{"formula": "wurtzite AlN", "case": "substitutional titanium impurity at the aluminum site, charge 0, spin 1/2, about Cs symmetry, nucleus: N with 3 Al at 1.86 to 1.88 Å and 1 Ti at 2.00 Å, 2.0 Å from the atom with the most spin, mean of 2 alike", "xc": "HSE06", "principal component of A(¹⁴N) with the smallest absolute value [MHz]": -0.35, "intermediate-magnitude principal value of the ¹⁴N hyperfine tensor [MHz]": -3.23, "¹⁴N HFC tensor principal value of greatest magnitude [MHz]": -3.83, "core spin-polarisation contribution to the ¹⁴N Fermi contact term [MHz]": -0.15}